Ba2Pb2Hf3ZrO12 (space group P-4m2) | DFT (PBEsol) | conduction-band effective mass: 0.36 mₑ